Computed values

GGA-PBEsol predicts that a neutral Pd vacancy defect (VPd) in Cr-Rh-Pt-Pd compound CrRhPtPd in No. 6 (32-atom cell) has a mean density of states in a window of roughly ±0.4 eV centred on EF of 1.013 states/eV per atom, a spin polarization near the Fermi level of -0.37 %, a total spin moment ms of the cell of 0.130 μB and a largest local magnetic moment (spin contribution) of 1.663 μB. HSE predicts that a (001)-oriented surface of Au-Ag-Zn compound Au5Ag6Zn in No. 71 (6.0 Å film) has an E_vac − EF of 4.50 eV. LDA gives a neutral Sn vacancy defect (VSn) (site 2 of 2) in SnGe3 (tin germanide) in No. 160 (32-atom cell) a mean density of states in a window of roughly ±0.4 eV centred on EF of 0.233 states/eV per atom. HSE03 gives a (110)-oriented surface of Ta2S3 (tantalum sulfide) in No. 11 (11.4 Å film) (remark: doubtful: the gap is so narrow that the bands may be crossed or inverted) a calculated direct band gap of 0.111 eV.